Simulation summary

DFT-PBE gives Fe<sub>2</sub>Pt<sub>2</sub>Co<sub>3</sub> [No. 139] ((100) plane strained biaxially by +1.5%) a calculated band-gap energy of 0.00 eV.
DFT (LDA) gives zinc indium telluride [No. 82] a calculated band-gap energy of 0.83 eV. Experiment gives ZnIn2Te4 (I-4) a band gap of 1.4 eV (indirect, photoconductivity).
DFT-PBE predicts that ScH<sub>2</sub>F [No. 123] has a calculated band-gap energy of 2.20 eV.
DFT-PBE gives Ca2OBr2 [Cmmm] a calculated band-gap energy of 3.31 eV.